DFT results

In₃AlN₂As₂ in #156 / DFT (r2SCAN) (remark: doubtful: the cell is unstable against strain in DFT) / Young's modulus (Voigt–Reuss–Hill average): 36.12 GPa / Poisson's ratio from the Hill-averaged bulk and shear moduli: 0.428 / Vickers hardness (empirical model): 1.910 GPa
Hf5Fe4Ga in P4/mmm / DFT (PBEsol) / Young's modulus (Voigt–Reuss–Hill average): 169.1 GPa / elastic stiffness constant C11: 269.3 GPa / elastic stiffness constant C12: 95.26 GPa / elastic stiffness constant C13: 136.9 GPa / elastic stiffness constant C33: 222.9 GPa / elastic stiffness constant C44: 64.79 GPa
Zr2SnC in P63/mmc, on the lattice of Zr2GeC / DFT (PBEsol) / Young's modulus (Voigt–Reuss–Hill average): 283.8 GPa / elastic stiffness constant C11: 316.2 GPa / elastic stiffness constant C12: 128.0 GPa / elastic stiffness constant C13: 158.2 GPa / elastic stiffness constant C33: 366.5 GPa / elastic stiffness constant C44: 146.6 GPa [experiment: unstrained Zr2SnC (211 MAX phase, P63/mmc): Young's modulus 178 GPa]
TaMnIrNi in #47 / DFT (PBEsol) / Young's modulus (Voigt–Reuss–Hill average): 328.3 GPa / Poisson's ratio from the Hill-averaged bulk and shear moduli: 0.269 / longitudinal acoustic velocity (polycrystalline average): 5.160 km/s / transverse acoustic velocity vT in polycrystalline form: 2.901 km/s / ΘD (elastic): 407.2 K
Ir2BC3 in Fmm2 / DFT (PBEsol) (remark: doubtful) / Young's modulus (Voigt–Reuss–Hill average): 505.4 GPa / Poisson's ratio from the Hill-averaged bulk and shear moduli: 0.235 / longitudinal acoustic velocity (polycrystalline average): 6.612 km/s
Hf3VNi4 in P4/mmm / DFT (PBEsol) / Young's modulus (Voigt–Reuss–Hill average): 108.2 GPa / elastic stiffness constant C11: 194.5 GPa / elastic stiffness constant C12: 156.4 GPa / elastic stiffness constant C13: 147.3 GPa / elastic stiffness constant C33: 223.2 GPa / elastic stiffness constant C44: 49.34 GPa